DFT results

[HSE06 on r2SCAN geometries] cubic Si (silicon) (space group Fd3̄m), (111) cleavage through a layer of substitutional P on Si sites, 3.9 P per nm² or 1 per 2 primitive cells of the plane, neutral cell, cut between atomic planes 2.36 Å apart (remark: not checked against measurements; may depend on the slab's thickness; less certain, as the guest may lift the face's reconstruction): change in relaxed cleavage energy per phosphorus atom (energy of segregation from the crystal to the cleaved surface, negative means embrittlement) = -1.61 eV, relative change in relaxed W_sep vs. the pure crystal = -32.9 %, relaxed cleavage energy (sum over both faces) = 2.05 J/m2